Relaxed structures from a DFT study of these cases:
- Zr in place of one Ta atom 0.8 Å below the Si-terminated TaSi2(10-12) surface
- Zr in place of one Ta atom 1.2 Å below the Si-terminated TaSi2(10-12) surface
- Zr in place of one Ta atom 3.3 Å below the Si-terminated TaSi2(10-12) surface
- Zr in place of one Ta atom 4.2 Å below the Si-terminated TaSi2(10-12) surface

They can include metastable forms, forms that only their symmetry keeps from distorting, and reference structures, such as a clean host or a free molecule. Many lattices were held, and may come from another functional. Learned potentials proposed many of the starting structures, and made any amorphous part.

A slab (52 Si, 23 Ta and 1 Zr atoms), relaxed in rev-vdW-DF2 with the first 24 atoms held:
76
Lattice="9.6002 0 0 0 10.607 0 0 0 23.9" pbc="T T F"
Si 1.147 6.573 5.538
Si 5.947 6.573 5.538
Si 3.547 10.157 5.5
Si 8.347 10.157 5.5
Si 2.4 2.47 5.988
Si 7.2 2.47 5.988
Si 3.654 5.536 6.361
Si 8.454 5.536 6.361
Ta 1.2 9.047 6.38
Ta 6 9.047 6.38
Ta 0 1.433 6.81
Ta 4.8 1.433 6.81
Ta 1.2 4.425 7.24
Ta 6 4.425 7.24
Si 3.654 7.937 7.259
Si 8.454 7.937 7.259
Si 2.4 0.395 7.632
Si 7.2 0.395 7.632
Si 3.547 3.315 8.12
Si 8.347 3.315 8.12
Si 1.147 6.899 8.082
Si 5.947 6.899 8.082
Si 0 9.819 8.569
Si 4.8 9.819 8.569
Si 1.25 2.265 8.93
Si 6.053 2.266 8.93
Ta 3.586 5.786 8.977
Ta 8.387 5.786 8.982
Ta 2.39 8.766 9.411
Ta 7.19 8.768 9.409
Ta 3.595 1.16 9.822
Ta 8.396 1.163 9.827
Si 1.238 4.671 9.834
Si 6.051 4.671 9.833
Si 4.795 7.744 10.217
Si 9.586 7.744 10.223
Si 1.134 0.051 10.717
Si 5.936 0.053 10.715
Si 3.552 3.651 10.689
Si 8.349 3.657 10.704
Si 2.387 6.571 11.156
Si 7.192 6.569 11.175
Ta 1.209 2.536 11.549
Ta 6.007 2.538 11.546
Si 3.649 9.632 11.545
Si 8.447 9.633 11.548
Ta 0.006 5.567 11.993
Ta 4.808 5.559 11.977
Si 3.661 1.421 12.414
Si 8.469 1.44 12.426
Ta 1.179 8.52 12.399
Ta 5.979 8.516 12.409
Si 2.381 4.51 12.784
Si 7.192 4.502 12.841
Si 5.956 0.357 13.339
Si 3.518 7.408 13.281
Si 8.328 7.413 13.342
Si 1.161 0.35 13.359
Si 0.002 3.307 13.782
Si 4.785 3.272 13.762
Ta 3.561 9.87 14.114
Ta 8.359 9.901 14.109
Si 1.197 6.431 14.32
Si 5.966 6.412 14.315
Ta 2.406 2.298 14.47
Ta 7.179 2.288 14.49
Ta 3.595 5.241 14.909
Si 1.201 8.911 15.024
Si 5.991 8.903 15.045
Zr 8.387 5.243 15.149
Si 0.028 1.329 15.329
Si 4.844 1.264 15.329
Si 1.249 4.286 15.743
Si 5.862 4.253 15.732
Si 3.883 7.674 15.677
Si 8.671 7.814 15.756

A slab (52 Si, 23 Ta and 1 Zr atoms), relaxed in rev-vdW-DF2 with the first 24 atoms held:
76
Lattice="9.6002 0 0 0 10.607 0 0 0 23.9" pbc="T T F"
Si 1.147 6.573 5.538
Si 5.947 6.573 5.538
Si 3.547 10.157 5.5
Si 8.347 10.157 5.5
Si 2.4 2.47 5.988
Si 7.2 2.47 5.988
Si 3.654 5.536 6.361
Si 8.454 5.536 6.361
Ta 1.2 9.047 6.38
Ta 6 9.047 6.38
Ta 0 1.433 6.81
Ta 4.8 1.433 6.81
Ta 1.2 4.425 7.24
Ta 6 4.425 7.24
Si 3.654 7.937 7.259
Si 8.454 7.937 7.259
Si 2.4 0.395 7.632
Si 7.2 0.395 7.632
Si 3.547 3.315 8.12
Si 8.347 3.315 8.12
Si 1.147 6.899 8.082
Si 5.947 6.899 8.082
Si 0 9.819 8.569
Si 4.8 9.819 8.569
Si 1.25 2.266 8.931
Si 6.049 2.264 8.938
Ta 3.589 5.786 8.977
Ta 8.387 5.786 8.976
Ta 2.388 8.77 9.406
Ta 7.188 8.768 9.408
Ta 3.597 1.164 9.827
Ta 8.395 1.163 9.833
Si 1.244 4.672 9.825
Si 6.043 4.668 9.831
Si 4.792 7.747 10.218
Si 9.586 7.746 10.217
Si 1.131 0.054 10.705
Si 5.935 0.052 10.726
Si 8.341 3.649 10.707
Si 3.552 3.65 10.699
Si 2.381 6.572 11.153
Si 7.182 6.562 11.161
Ta 1.197 2.54 11.547
Si 3.652 9.64 11.542
Si 8.443 9.639 11.545
Ta 6 2.54 11.557
Ta 0.005 5.561 11.967
Ta 4.801 5.561 11.972
Si 3.671 1.442 12.428
Ta 1.177 8.516 12.405
Ta 5.973 8.52 12.409
Si 8.431 1.448 12.453
Si 2.382 4.509 12.791
Si 7.176 4.515 12.811
Si 1.171 0.367 13.281
Si 3.518 7.41 13.274
Si 8.317 7.398 13.285
Si 5.961 0.356 13.368
Si 0.015 3.277 13.812
Si 4.817 3.271 13.854
Ta 3.539 9.87 14.112
Ta 8.381 9.861 14.109
Si 1.184 6.425 14.295
Si 5.982 6.434 14.282
Ta 2.4 2.31 14.477
Zr 7.235 2.261 14.716
Ta 3.595 5.27 14.919
Ta 8.403 5.268 14.933
Si 1.185 8.948 15.054
Si 6.009 8.908 15.051
Si 0.212 1.122 15.372
Si 4.761 1.236 15.376
Si 1.175 4.354 15.709
Si 3.875 7.707 15.671
Si 8.742 7.679 15.689
Si 5.942 4.47 15.767

A slab (52 Si, 23 Ta and 1 Zr atoms), relaxed in rev-vdW-DF2 with the first 24 atoms held:
76
Lattice="9.6002 0 0 0 10.607 0 0 0 23.9" pbc="T T F"
Si 1.147 6.573 5.538
Si 5.947 6.573 5.538
Si 3.547 10.157 5.5
Si 8.347 10.157 5.5
Si 2.4 2.47 5.988
Si 7.2 2.47 5.988
Si 3.654 5.536 6.361
Si 8.454 5.536 6.361
Ta 1.2 9.047 6.38
Ta 6 9.047 6.38
Ta 0 1.433 6.81
Ta 4.8 1.433 6.81
Ta 1.2 4.425 7.24
Ta 6 4.425 7.24
Si 3.654 7.937 7.259
Si 8.454 7.937 7.259
Si 2.4 0.395 7.632
Si 7.2 0.395 7.632
Si 3.547 3.315 8.12
Si 8.347 3.315 8.12
Si 1.147 6.899 8.082
Si 5.947 6.899 8.082
Si 0 9.819 8.569
Si 4.8 9.819 8.569
Si 1.254 2.268 8.931
Si 6.051 2.266 8.93
Ta 3.586 5.787 8.972
Ta 8.392 5.788 8.98
Ta 2.384 8.773 9.404
Ta 7.193 8.77 9.41
Ta 3.6 1.166 9.83
Ta 8.396 1.164 9.832
Si 1.243 4.677 9.83
Si 6.05 4.675 9.823
Si 4.795 7.738 10.236
Si 9.587 7.749 10.224
Si 1.125 0.051 10.723
Si 5.934 0.051 10.71
Si 3.545 3.652 10.688
Si 8.359 3.651 10.691
Si 2.377 6.573 11.14
Si 7.179 6.578 11.149
Ta 6.01 2.552 11.544
Si 3.627 9.646 11.544
Ta 1.205 2.543 11.553
Si 8.448 9.64 11.567
Ta 4.796 5.541 11.962
Ta 0.005 5.561 11.981
Si 3.656 1.441 12.435
Si 8.479 1.434 12.442
Ta 1.173 8.516 12.416
Zr 5.94 8.504 12.559
Si 2.379 4.512 12.796
Si 7.206 4.493 12.792
Si 1.162 0.37 13.344
Si 5.956 0.452 13.288
Si 3.43 7.376 13.303
Si 8.327 7.398 13.343
Si 0.016 3.273 13.809
Si 4.809 3.309 13.782
Ta 3.548 9.9 14.106
Ta 8.386 9.892 14.158
Si 6.053 6.292 14.26
Si 1.192 6.421 14.313
Ta 2.41 2.311 14.502
Ta 7.21 2.314 14.505
Ta 3.611 5.247 14.927
Ta 8.423 5.222 14.94
Si 1.24 8.94 15.078
Si 6.002 9.509 15.299
Si 0.095 1.271 15.367
Si 4.864 1.262 15.38
Si 4.386 7.727 15.525
Si 5.967 4.312 15.742
Si 1.207 4.36 15.724
Si 8.817 7.658 15.708

A slab (52 Si, 23 Ta and 1 Zr atoms), relaxed in rev-vdW-DF2 with the first 24 atoms held:
76
Lattice="9.6002 0 0 0 10.607 0 0 0 23.9" pbc="T T F"
Si 1.147 6.573 5.538
Si 5.947 6.573 5.538
Si 3.547 10.157 5.5
Si 8.347 10.157 5.5
Si 2.4 2.47 5.988
Si 7.2 2.47 5.988
Si 3.654 5.536 6.361
Si 8.454 5.536 6.361
Ta 1.2 9.047 6.38
Ta 6 9.047 6.38
Ta 0 1.433 6.81
Ta 4.8 1.433 6.81
Ta 1.2 4.425 7.24
Ta 6 4.425 7.24
Si 3.654 7.937 7.259
Si 8.454 7.937 7.259
Si 2.4 0.395 7.632
Si 7.2 0.395 7.632
Si 3.547 3.315 8.12
Si 8.347 3.315 8.12
Si 1.147 6.899 8.082
Si 5.947 6.899 8.082
Si 0 9.819 8.569
Si 4.8 9.819 8.569
Si 1.251 2.268 8.933
Si 6.051 2.263 8.935
Ta 3.584 5.782 8.972
Ta 8.394 5.782 8.974
Ta 2.385 8.773 9.406
Ta 7.194 8.77 9.411
Ta 3.594 1.168 9.829
Ta 8.399 1.165 9.829
Si 1.244 4.672 9.829
Si 6.044 4.669 9.828
Si 4.783 7.73 10.211
Si 9.59 7.747 10.223
Si 1.13 0.053 10.726
Si 5.927 0.064 10.71
Si 8.349 3.647 10.702
Si 3.551 3.653 10.699
Si 7.195 6.556 11.141
Si 2.384 6.57 11.156
Ta 1.204 2.541 11.554
Ta 6.004 2.545 11.557
Si 8.463 9.647 11.556
Si 3.632 9.653 11.551
Ta 0.01 5.551 11.979
Ta 4.802 5.56 11.976
Si 3.656 1.44 12.437
Si 8.458 1.436 12.44
Ta 1.177 8.515 12.419
Zr 5.974 8.511 12.457
Si 2.382 4.514 12.799
Si 7.181 4.51 12.805
Si 3.486 7.392 13.306
Si 8.353 7.395 13.312
Si 1.165 0.357 13.355
Si 5.964 0.389 13.39
Si 0 3.28 13.801
Si 4.799 3.291 13.808
Ta 3.554 9.88 14.137
Ta 8.364 9.876 14.144
Si 1.186 6.416 14.315
Si 5.986 6.406 14.345
Ta 2.394 2.308 14.503
Ta 7.197 2.318 14.507
Ta 3.591 5.245 14.943
Ta 8.405 5.243 14.939
Si 1.214 8.905 15.073
Si 6.005 8.951 15.161
Si 0.057 1.27 15.345
Si 4.841 1.287 15.364
Si 1.172 4.345 15.722
Si 5.962 4.345 15.733
Si 3.935 7.684 15.691
Si 8.738 7.669 15.706

A slab (52 Si, 23 Ta and 1 Zr atoms), relaxed in rev-vdW-DF2 with the first 24 atoms held:
76
Lattice="9.6002 0 0 0 10.607 0 0 0 23.9" pbc="T T F"
Si 1.147 6.573 5.538
Si 5.947 6.573 5.538
Si 3.547 10.157 5.5
Si 8.347 10.157 5.5
Si 2.4 2.47 5.988
Si 7.2 2.47 5.988
Si 3.654 5.536 6.361
Si 8.454 5.536 6.361
Ta 1.2 9.047 6.38
Ta 6 9.047 6.38
Ta 0 1.433 6.81
Ta 4.8 1.433 6.81
Ta 1.2 4.425 7.24
Ta 6 4.425 7.24
Si 3.654 7.937 7.259
Si 8.454 7.937 7.259
Si 2.4 0.395 7.632
Si 7.2 0.395 7.632
Si 3.547 3.315 8.12
Si 8.347 3.315 8.12
Si 1.147 6.899 8.082
Si 5.947 6.899 8.082
Si 0 9.819 8.569
Si 4.8 9.819 8.569
Si 1.247 2.264 8.94
Si 6.038 2.251 8.919
Ta 3.584 5.789 8.975
Ta 8.392 5.789 8.976
Ta 2.389 8.765 9.413
Ta 7.194 8.759 9.409
Ta 3.591 1.158 9.839
Ta 8.396 1.153 9.838
Si 1.245 4.668 9.836
Si 6.05 4.681 9.825
Si 4.791 7.743 10.22
Si 9.59 7.749 10.226
Si 1.13 0.048 10.733
Si 5.933 0.017 10.706
Si 3.526 3.663 10.695
Si 8.364 3.664 10.699
Si 2.385 6.567 11.163
Si 7.188 6.572 11.161
Ta 1.202 2.536 11.568
Zr 6.004 2.53 11.574
Si 3.64 9.631 11.562
Si 8.443 9.637 11.564
Ta 0.012 5.573 11.989
Ta 4.805 5.565 11.989
Ta 1.174 8.51 12.421
Ta 5.97 8.508 12.421
Si 3.631 1.42 12.455
Si 8.481 1.426 12.46
Si 2.381 4.51 12.814
Si 7.192 4.532 12.833
Si 3.519 7.404 13.293
Si 8.321 7.408 13.298
Si 1.163 0.349 13.369
Si 5.966 0.332 13.412
Si 9.596 3.286 13.816
Si 4.79 3.293 13.862
Ta 3.556 9.865 14.141
Ta 8.368 9.865 14.147
Si 1.184 6.424 14.324
Si 5.984 6.419 14.32
Ta 2.386 2.302 14.524
Ta 7.195 2.305 14.529
Ta 3.594 5.263 14.956
Ta 8.404 5.259 14.958
Si 1.199 8.892 15.068
Si 6.004 8.88 15.065
Si 0.042 1.273 15.354
Si 4.83 1.271 15.375
Si 1.17 4.342 15.733
Si 3.862 7.693 15.699
Si 8.686 7.686 15.704
Si 5.977 4.37 15.757
